DFT results

At the mBEEF level, Ac2HfN2Se2 (space group I4/mmm) shows a formation energy of -2.0 eV per atom.